Crystal & Symmetry & Functional & Result \\
\hline
HfGaSi & Cmcm & r²SCAN & Si 3p PDOS per atom integrated over occupied states 2.7; silicon 3p band centre (filled states only, Fermi level at zero) -3.81 eV \\
Y$_4$GaSbN & Cmcm & r²SCAN & Sb 5s PDOS per atom integrated over occupied states 1.5; antimony 5s band centre (filled states only, Fermi level at zero) -10.18 eV; Sb 5p PDOS per atom integrated over occupied states 3.8; antimony 5p band centre (filled states only, Fermi level at zero) -3.37 eV; N 2p PDOS per atom integrated over occupied states 4.1; nitrogen 2p band centre (filled states only, Fermi level at zero) -4.04 eV \\
NaTl2RhCl6 & Fm-3m & r²SCAN+rVV10 & Cl 3p-band center vs. VBM (occupied states) -2.43 eV \\
C$_5$H$_7$AgO$_2$ & P2$_1$/c & r²SCAN+rVV10 shifted to the HSE06 gap & long-wavelength index of refraction 1.80; electronic contribution to the dielectric constant 3.24; n(589 nm) 1.84; double refraction at long wavelengths 0.158; birefringence at 589 nm 0.194; Abbe number 24 \\
C$_{14}$H$_{13}$AgF$_6$N$_5$P & P-1 & r²SCAN+rVV10 & C–H nearest-neighbor distance 1.08 Å; C–N nearest-neighbor distance 1.16 Å; C–C nearest-neighbor distance 1.38 Å; P–F nearest-neighbor distance 1.61 Å; Ag–N nearest-neighbor distance 2.15 Å \\
CsScVF6 & Imma & r²SCAN+U & electron mass parallel to the b-axis 1.9 m_e; electron effective mass along the c axis 38 m_e \\
Sc$_6$Mg$_2$CO & Fm-3m & r²SCAN & unscreened free-electron (Drude) plasma energy 1.14 eV; lowest volume plasmon energy E$_p$ 12.20 eV; solar absorptivity of the opaque material 53 %; visible light transmittance of a 10 nm film 32 %; ⟨ε$_2$^inter⟩ (800–2500 nm) 21 \\
HoAcO$_3$ & Pnma & r²SCAN shifted to the HSE06 gap & long-wavelength index of refraction 1.99; electronic contribution to the dielectric constant 3.95; n(589 nm) 2.02; double refraction at long wavelengths 0.030; birefringence at 589 nm 0.033; Abbe number 44 \\
Nb8Fe2PdSb4 & I-42m & r²SCAN & maximum ρλ over the transport axes 57.7 ×10⁻¹⁶ Ω m² \\
YNbON2 & Pmc21 & r²SCAN & average electron effective mass 1.20 m_e \\
Li$_2$AgPuCl$_6$ & R3 & r²SCAN & density-of-states mass of conduction electrons 25 m_e; effective density of states in the conduction band at 300 K 3e+21 cm^-3; energy difference from the first conduction band to the next with the same spin 0.00 eV; opposite-spin CB edge relative to the overall CB minimum 1.65 eV; m$_{dh}$* 26 m_e; 300 K effective density of valence-band states N$_V$ 3.3e+21 cm^-3 \\
B2 ScRu & Pm-3m & r²SCAN & interband imaginary permittivity ε″ at 0.5 eV 18; interband imaginary permittivity ε″ at 0.75 eV 11; interband imaginary permittivity ε″ at 1 eV 3.3; interband imaginary permittivity ε″ at 1.25 eV 2.5; interband imaginary permittivity ε″ at 1.5 eV 3.5; interband imaginary permittivity ε″ at 2 eV 6.5 \\
BaPd$_2$Ge & Cmcm & r²SCAN & Pd–Ge nearest-neighbor distance 2.56 Å; Ba–Pd nearest-neighbor distance 3.30 Å \\
AgCd3PS6 & Cc & r²SCAN+SOC & spin-orbit-induced spin splitting in the valence band 0.00 meV; valence-band spin-splitting constant 0.08 eV Å; conduction-band spin splitting 0.00 meV \\
LaScPt$_2$Sn$_2$ & P-3m1 & r²SCAN & real part ε$_1$ of the complex permittivity for 633 nm light 5.1; imaginary part of the dielectric function at 633 nm 15 \\
Hf$_2$Fe$_3$Si$_4$ & Cmce & r²SCAN & maximum ρλ over the transport axes 45.6 ×10⁻¹⁶ Ω m²; transport spin polarization 10 % \\